Computed values

rev-vdW-DF2 gives HCOOH* → COOH* + H* on Mo(321) already carrying 3.0 × 10¹⁴ (CH3)3CN/cm² (1.67 nm² surface supercell) (remark: this method missed its lab check on clean surfaces' barriers; the layer rearranges into a lower form than its reference; the layer has a lower arrangement that the search missed; counts from the reactant's rearranged layer; the search may have missed a lower arrangement of the layer) an activation barrier from the adsorbed reactant of 0.15 eV and a reverse activation barrier from the separately adsorbed products of 0.91 eV.
rev-vdW-DF2 gives the reaction Rh(CH2CHCHCH2)(Cp)* → Rh(CH2CHCCH2)(Cp)* + H* on Rh(111) precovered with 10.2 O per nm² (1.57 nm² surface supercell) (remark: this method missed its lab check on clean surfaces' barriers; an adsorbate's ring lies on the surface, and has nearly left its metal) an activation barrier from the adsorbed reactant of 1.20 eV.
rev-vdW-DF2 gives the conversion of adsorbed CH3OH to adsorbed CH2OH plus adsorbed hydrogen on Ru(10-15) covered beforehand by 0.6 p-cymene per nm² (1.69 nm² cell, cymene: p-cymene) (remark: this method missed its lab check on clean surfaces' barriers; the search may have missed a lower arrangement of the layer) an activation barrier from the adsorbed reactant of 0.36 eV and a reverse activation barrier from the separately adsorbed products of 0.96 eV.